Simulation summary

Within optB88-vdW//rev-vdW-DF2, the reaction CF3C(O)2CHC(CF3)O* → hfac* + O* on Ir(100) (hfac: hexafluoroacetylacetonate) (remark: the same calculation in rev-vdW-DF2 missed its lab check) is found to have an activation barrier from the adsorbed reactant of 0.27 eV.